Formula, Space group, Case, Theory, Remark, Calculated minimum direct band gap [eV], expt.
Sc2Se3, P21/m, "(010) surface, 13.3 Å film", HISS, -, 2.473, bulk Sc2Se3 (Fddd): band gap 2.13 eV
InAlSbAs, P3m1, "(11-20) surface, 13.0 Å film", N12, -, 0.748, -
Hg2MgTe3(100) surface, "Cmc2_1, #36", film thickness 6.9 Å, HSE06 hybrid DFT, -, 2.471, -
LaOH(11-20) surface, "R-3m, #166", film thickness 8.0 Å, TASK, doubtful, 4.229, -
Al2Si2O7, -, "(010) film, about 12 Å thick (on the ordered crystal's own axes)", DFT-LDA, -, 4.718, -
GaZn2AgO4(100) surface, "I-42m, #121", film thickness 12.0 Å, HISS, -, 2.636, -
CaAg2Se2, P-3m1, "(11-20) surface, 4.3 Å film", r2SCAN+D4, -, 1.577, -
CdAs2(001) surface, "P2_1/c, #14", film thickness 8.2 Å, HSE06 hybrid DFT, -, 1.054, -